Computed values

We ran r²SCAN on Sm3Y2Pt2Bi (I-42m, #121) and found that its compression modulus is 66 GPa.

When MoB6O12 (R-3, #148) is calculated with HSE, the calculated band gap E_g is 4.06 eV.

When Hf3ZrC4 (R-3m, #166) is calculated with r²SCAN, the enthalpy of formation is -1.06 eV per atom.

When CsSc2Zr2N5 (R-3m, #166) is calculated with r²SCAN, the calculated minimum direct band gap is 1.92 eV.